Simulation summary

r²SCAN with spin–orbit coupling gives FeSnSbO6 (P-31c) an orbital moments (spins along c, Fe) of 0.014 μB and an orbital moments (spins along [1 −1 0], Fe) of 0.017 μB.
r2SCAN gives Ir2Sr2Si2B (C2/m) a field gradient Vzz (Ir) of 6.43 ×10²¹ V/m² and a field gradient's asymmetry (Ir) of 0.19.
r²SCAN+rVV10 with HSE06 band edges gives Gd on Cd's site in Cd(CH4N2S)2(SCN)2·2H2O (P-1) (in equilibrium with the phases into which the crystal would decompose) a formation energy with Fermi level in mid gap of 1.83 eV.
r²SCAN with HSE06 band edges predicts that a vanadium atom occupying an Al lattice site in Al6NaRb2F21 (C2) (4c lattice site at (0.19, 0.22, 0.31) in reduced coordinates) (remark: By its imaginary polar vibration the perfect crystal would distort at 0 K, and these numbers are for the undistorted form) has a zero phonon line (electron capture at charge +1) of 5.72 eV, a relaxation energy (electron capture at charge +1) of 1.63 eV, a mean phonon energy (electron capture at charge +1) of 80 meV, a lower bound on the Huang Rhys factor (electron capture at charge +1) of 20.4, a classical barrier to nonradiative capture (electron capture at charge +1) of 2.56 eV and an emission peak if radiative (electron capture at charge +1) of 4.09 eV.
r²SCAN with HSE06 band edges gives a Cl(O) center in titanite-type CaGe2O5 (C2/c) (8f site at (0.19, 0.44, 0.93), most favorable growth conditions for the defect) (remark: further charges may be stable) a formation energy with Fermi level at valence band top (charge +1) of -1.13 eV.
r2SCAN gives a neutral V(In) center in InPt2Sc (Fm-3m) (In-rich conditions) (remark: ends as Pt on In's site beside a vacancy of Pt) a defect formation energy of 1.39 eV.
r²SCAN with HSE06 band edges gives a Cl(O) center in NbInO4 (C2/m) (4i site at (0.13, 0, 0.99), under the growth conditions most favorable for the defect) (remark: further charges may be stable) a formation energy with Fermi level at valence band top (charge +1) of -2.13 eV and a formation energy with Fermi level at valence band top (charge 0) of 1.86 eV.
r2SCAN predicts that the Mössbauer signal from 197Au nuclei in Au4LaSr3 (Im-3m) has a quadrupole splitting (Au) of -0.30 mm/s, a field gradient Vzz (Au) of -2.82 ×10²¹ V/m² and a field gradient's asymmetry (Au) of 0.00.